{"formula": "Mg2GeSiO6", "sg": "R3", "case": "neutral Mg-on-Ge antisite, 40-atom cell", "xc": "DFT-PBEsol", "M_tot per cell [Bohr magnetons]": 2, "largest local magnetic moment (spin contribution) [Bohr magnetons]": 0.155}
{"formula": "TaHfC₂ (112̄0) surface", "sg": "R3̄m", "case": "slab thickness = 9.7 Å", "xc": "r²SCAN+SOC", "density of electronic states g(E) within roughly 0.2 eV on either side of the Fermi level [states/eV per atom]": 0.357}
{"formula": "magnesium metagermanate (100) surface", "sg": "C2/m", "case": "slab thickness = 16.0 Å", "xc": "DFT-PBEsol", "surface energy σ [J m-2]": 0.94}
{"formula": "ordered Ga₀.₂Al₀.₈As (100) surface", "sg": "Imm2", "case": "slab thickness = 4.0 Å", "xc": "HSE06@PBE", "VBM depth below vacuum [eV]": 5.98}
{"formula": "β-AlGaO₃ (100) surface", "sg": "C2/m", "case": "slab thickness = 6.0 Å", "xc": "DFT (LDA)", "EA [eV]": 4.56}
{"formula": "ordered ZnS₀.₅Te₀.₅ (112̄0) surface", "sg": "R3m", "case": "slab thickness = 8.1 Å", "xc": "DFT-PBEsol", "surface energy σ [J m-2]": 0.26}
{"formula": "Ge₂BiSbTe₂Se₃", "sg": "Cm", "xc": "r²SCANh", "remark": "doubtful: it includes the strain energy of another functional's geometry", "energy relative to the composition-weighted average of Ge₂BiSbTe₅ and Ge₂BiSbSe₅ in their Cm forms [meV/atom]": -1.060}
{"formula": "ordered SnSe₀.₇₅S₀.₂₅", "sg": "Pm3̄m", "xc": "PET-MAD-S 1.6 (machine-learned potential)", "remark": "doubtful: the cell and its end members may not have kept one structure", "energy relative to the composition-weighted average of SnSe and SnS in their Fm3̄m forms [meV/atom]": 9.422}
{"formula": "Hg₃Cd₃S₃TeSe₂", "sg": "P31m", "xc": "PET-OMAD-S+D3(BJ) (machine-learned potential)", "formation energy per atom [eV/atom]": -0.34}
{"formula": "MoW₂S₆", "case": "neutral Mo-on-S antisite defect (next to 2 Mo and 1 W) in a sheet, 27-atom supercell", "xc": "DFT (r2SCAN)", "remark": "doubtful", "EA [eV]": 4.99}
{"formula": "ordered GaTe₀.₇₅S₀.₂₅", "sg": "P3m1", "case": "Fe incorporated on the Ga sublattice (site 1 of 4), -2% biaxial strain in the (0001) plane, 1/16 doping", "xc": "PBE+D3(BJ)", "lattice parameter a [Å]": 3.895, "lattice constant c [Å]": 16.46, "average distance from the dopant site to its 4 nearest neighbors [Å]": 2.518, "relative change in volume per atom [%]": -0.828}
{"formula": "ordered Sn₀.₂₅Ge₀.₃₇₅Si₀.₃₇₅", "sg": "R3m", "case": "Ga incorporated on the Ge sublattice (next to 1 Si and 3 Sn), with 8.33% gallium", "xc": "DFT-PBEsol", "lattice parameter a [Å]": 4.079, "lattice constant c [Å]": 40.60, "average distance from the dopant site to its 4 nearest neighbors [Å]": 2.515, "relative change in volume per atom [%]": -0.249}
{"formula": "ordered Si₀.₁₂₅Ge₀.₈₇₅", "sg": "P4̄3m", "xc": "DFT-PBE", "volumetric mass density [g/cm^3]": 4.739, "⟨dNN⟩ [Å]": 2.465, "lattice parameter a [Å]": 5.728, "mean interatomic distance between silicon and its 4 nearest neighbouring atoms [Å]": 2.450, "mean interatomic distance between germanium and its 4 nearest neighbouring atoms [Å]": 2.485}
{"formula": "cadmium hafnate (112̄0) surface", "sg": "R3c", "case": "slab thickness = 8.3 Å", "xc": "DFT (r2SCAN)", "VBM depth below vacuum [eV]": 6.51}
{"formula": "Ir₂MoZrSi₂ (100) surface", "sg": "Pmn2₁", "case": "slab thickness = 3.8 Å", "xc": "DFT-PBEsol", "surface energy σ [J m-2]": 2.63}
{"formula": "diarsenic triselenide", "case": "neutral As vacancy (6-fold site) in a sheet, 30-atom host supercell, Se-rich regime", "xc": "DFT (LDA)", "formation enthalpy [eV]": 2.27}
{"formula": "Ga6As3PSb2", "sg": "P1", "xc": "DFT-PBEsol", "energy relative to the composition-weighted average of Ga₃As₂Sb and Ga₃P₂Sb in their Imm2 forms [meV/atom]": 1.513}
{"formula": "ordered Hf₀.₅Zr₀.₂₅Ti₀.₂₅O₂", "sg": "I4̄2m", "case": "neutral O vacancy (3-fold site), 24-atom supercell, elemental reference states", "xc": "LAK", "remark": "doubtful: it includes the strain energy of another functional's geometry", "formation enthalpy [eV]": 6.42}
{"formula": "Ga3As2Sb", "sg": "Imm2", "xc": "DFT-PBEsol", "remark": "doubtful: the gap is so narrow that the bands may be crossed or inverted", "calculated minimum direct band gap [eV]": 0.057}
{"formula": "MoW₂NbSi₈ (010) surface", "sg": "Cmmm", "case": "slab thickness = 11.9 Å", "xc": "DFT-PBE", "WF [eV]": 4.48}
{"formula": "Ge3STe2", "sg": "Cm", "case": "(010) surface, 6.1 Å film", "xc": "HSE06@PBE", "calculated VBM–CBM gap [eV]": 0.81}
{"formula": "Ni3Fe", "case": "(111) film, about 10 Å thick, with Pd for the outermost Ni", "xc": "DFT-PBE", "remark": "doubtful", "spin polarization near the Fermi level [%]": -54.52}
{"formula": "ordered Li₉Si₃.₅Ge₀.₅", "sg": "P3m1", "xc": "DFT (r2SCAN)", "calculated VBM–CBM gap [eV]": 0.00}
{"formula": "W2S3Te", "sg": "Pmn21", "case": "sheet, 2 layers", "xc": "DFT (LDA)", "remark": "doubtful", "VBM depth below vacuum [eV]": 4.26}